First-principles data

| Compound | Space group | Method | Formation enthalpy [eV/atom] |
|---|---|---|---|
| Ca$_2$Pd$_3$Sb | R-3m, No. 166 | DFT (r2SCAN) | -0.82 |